monoclinic Rb4MoF10 (rubidium molybdenum fluoride) (space group Cm, monoclinic)
functional: DFT-r2SCAN
energy above hull: 5 meV/atom
cohesive energy: 4.01 eV/atom
density: 3.61 g/cm³